Computed values

Sn₄ZrS₈Se₂ (space group P3m1, trigonal) | PET-MAD-S 1.6+D3(BJ) (machine-learned potential) (remark: without LO-TO splitting) | highest-frequency Γ mode without LO–TO splitting 360 1/cm
YRbF₄ (space group R3̄m, rhombohedral) | PET-MAD-S 1.6+D3(BJ) (machine-learned potential) | bulk elastic modulus 58 GPa
K2BiSbO6 (space group R3), -1.5% biaxial strain in the (10-10) plane | GGA-PBE | strain energy per atom 2.669 meV/atom | mean in-plane stress (negative in compression) -1.500 GPa
1T-SnSSe | DFT-LDA | volume per atom 23.3 Å3/atom
Zr₃HfCN₃ (space group P3m1, trigonal), +2.25% shear strain between [1-100] and [0001] | GGA-PBEsol | DOS near EF (about ±0.2 eV) 0.264 states/eV per atom | strain energy per atom 2.429 meV/atom | shear stress 2.884 GPa
W₃TeO₁₂ (space group Cm, monoclinic), at 5 GPa | GGA-PBEsol | volume per atom 13.5 Å3/atom
SnCdO₂ (space group P2₁/m, monoclinic) | GGA-PBE | harmonic mean of the directional hole effective masses 0.886 m_e
NbTaY₂O₈ (space group C2, monoclinic), +2.4% biaxial strain in the (010) plane | GGA-PBEsol | volume per atom 12.4 Å3/atom
Ni₃PtGe₄ (space group Pm, monoclinic) | PET-OMat-S (machine-learned potential) (remark: without LO-TO splitting) | highest-frequency Γ mode without LO–TO splitting 267 1/cm
Hf₂BiKO₆ (space group Pmm2, orthorhombic), +1.5% uniaxial strain along [010] | SevenNet-0 (machine-learned potential) | volume per atom 14.5 Å3/atom
ordered WGe₀.₅Si₁.₅ (space group Cm, monoclinic), -2.4% biaxial strain in the (001) plane | GGA-PBE | DOS near EF (about ±0.2 eV) 0.126 states/eV per atom | strain energy per atom 26.25 meV/atom | mean in-plane stress (negative in compression) -12.80 GPa
SmB₃O₆ (samarium metaborate) (space group C2/c, monoclinic) | GGA-PBEsol | mean bond length between the Sm site and its 10 nearest neighbours 2.568 Å